* Cs₄TaAsS₃ [P2₁, monoclinic]: HSE06+D3 calculated direct band gap 2.81 eV, calculated band gap with SOC 2.76 eV, D_calc 4.58 g/cm³, ΔE vs. competing phases 56 meV/atom
* Mg₂ZnS₃ [Cc, monoclinic]: DFT-HSE06 calculated direct band gap 4.16 eV
* Y₂WO₆ [P4₂/mnm, tetragonal]: DFT-HSE06 calculated direct band gap 4.11 eV
* K₃Ca₁₂Bi₄Se₃Br₉ [R32, rhombohedral]: DFT-HSE06 calculated direct band gap 2.31 eV
* Cs₃CuMgSF₄ [P2₁/m, monoclinic]: DFT-HSE06 calculated direct band gap 3.23 eV
* TlBa₂ReO₆ [P2₁/c, monoclinic]: DFT-HSE06 calculated direct band gap 2.46 eV
* Ba₃IrO₆ [R-3c, rhombohedral]: DFT-HSE06 calculated direct band gap 2.30 eV
* Ba₃BiO₅ [P2₁, monoclinic]: DFT-HSE06 calculated direct band gap 2.00 eV, calculated band gap with SOC 1.22 eV
* rock-salt AgCl [Fm-3m]: DFT-HSE06 calculated direct band gap 4.62 eV; vs observed: smallest direct gap = 5.15 eV
* MnFeTiSb2(PO4)6 [P1]: r2SCAN+U calculated direct band gap 0.24 eV, calculated band gap with SOC 0.24 eV
* NaMgZn₂GaO₅ [P2₁, monoclinic]: DFT-HSE06 calculated direct band gap 3.73 eV
* MgAl₂O₄ [Cmm2, orthorhombic]: DFT-HSE06 calculated direct band gap 6.77 eV, D_calc 3.58 g/cm³, ΔE vs. competing phases 23 meV/atom; vs observed: MgAl2O4 (Fd-3m): density = 3.6 g/cm³
* Ca4Ga7AlO16 [Pm]: DFT-HSE06 calculated direct band gap 5.34 eV, calculated band gap with SOC 5.25 eV
* BaSc₂Hf₄Se₁₂ [P-31m, trigonal]: DFT-HSE06 calculated direct band gap 2.47 eV, calculated band gap with SOC 1.44 eV
* SrGaSbO [R3m, rhombohedral]: DFT-HSE06 calculated direct band gap 1.79 eV, calculated band gap with SOC 1.47 eV
* In₂Se₅ [C2/m, monoclinic]: DFT-HSE06 calculated direct band gap 1.77 eV
* Na₂MgSi [P6₃/mmc, hexagonal]: DFT-HSE06 calculated direct band gap 0.59 eV
* 10H-SiC [P3m1, trigonal]: DFT-HSE06 calculated direct band gap 4.12 eV; vs observed: SiC (3C, F-43m): smallest direct gap = 6.0 eV (298 K)
* K₂Cu₄O(SO₄)₄ [P-42₁c, tetragonal]: r2SCAN+U calculated direct band gap 2.11 eV
* Ba₂(PO₄)I [P2₁/c, monoclinic]: DFT-HSE06 calculated direct band gap 5.52 eV
* ThOF2 [P-3c1]: DFT-HSE06 calculated direct band gap 7.18 eV
* RhSnF₇ [Pnna, orthorhombic]: DFT-r2SCAN calculated direct band gap 1.93 eV
* PdSnS [Pca21]: DFT-HSE06 calculated direct band gap 0.61 eV, calculated band gap with SOC 0.37 eV
* alpha-NaFeO2-type SrHfN₂ [R-3m, rhombohedral]: DFT-HSE06 calculated direct band gap 1.86 eV, calculated band gap with SOC 1.13 eV